We ran GGA-PBEsol on Nb_2 on the (101) face of α-cristobalite SiO₂, single silanol number 4.9 OH/nm² (minimum-energy configuration found, non-reacted with the surface) (remark: the same calculation in r2SCAN+rVV10 missed its lab check; rests on an intact structure that is metastable against reacting with the surface; the program warned about an electronic state; a cluster reacted with the surface in this method) and found that its binding energy per atom relative to free atoms (positive = bound) is 3.49 eV.